| Formula | Space group | System | Method | Result |
|---|---|---|---|---|
| LuI3O9 | P2_1/c | in the unit cell of EuI3O9 | PBEsol | shear modulus (Hill average) 27.07 GPa; Young's modulus (Hill average) 60.42 GPa; Poisson's ratio (Hill average) 0.116; longitudinal speed of sound in a polycrystal 3.181 km/s; transverse speed of sound in a polycrystal 2.097 km/s |
| calcium chromium nitride (Ca2CrN3) | P-1 | - | PBEsol | shear modulus (Hill average) 53.51 GPa; Young's modulus (Hill average) 137.9 GPa; Poisson's ratio (Hill average) 0.289; longitudinal speed of sound in a polycrystal 7.052 km/s; transverse speed of sound in a polycrystal 3.842 km/s |
| MnCo2Pd9 intermetallic | P4/mmm | - | PET-OMat-S (machine-learned potential) | shear modulus (Hill average) 59.92 GPa; Young's modulus (Hill average) 158.6 GPa; elastic constant C11 196.3 GPa; elastic constant C12 128.0 GPa; elastic constant C13 126.4 GPa; elastic constant C33 194.9 GPa |
| HgTl4P4Te | R3m | - | LDA | shear modulus (Hill average) 21.61 GPa; Young's modulus (Hill average) 57.26 GPa; elastic constant C11 87.92 GPa; elastic constant C12 38.57 GPa; elastic constant C13 34.95 GPa; elastic constant C33 96.98 GPa |